Calculated properties

Within r2SCAN+rVV10//rev-vdW-DF2, SiHN(CH3)2* → SiN(CH3)2* + H* on the Si-terminated tetragonal MoSi2(112) surface (remark: not checked against measurements; the surface itself rearranges) is found to have a ΔE of reaction with adsorbates at infinite separation of 0.19 eV. SiHF3* → SiF3* + H* on Rh(111) was studied in rev-vdW-DF2 (remark: not checked against measurements), where its ΔE of reaction with adsorbates at infinite separation equals -1.35 eV.